* GaAl₅Se₃S₃, ultrathin sheet: DFT-LDA (remark: doubtful: it includes the strain energy of another functional's geometry) energy of mixing from Ga2SeS and Al2SeS as such sheets 3.715 meV/atom
* ordered Al₀.₅Ga₀.₅Se₀.₅S₀.₅, ultrathin sheet: PBE+D3 energy of mixing from Ga2SeS and Al2SeS as such sheets -31.51 meV/atom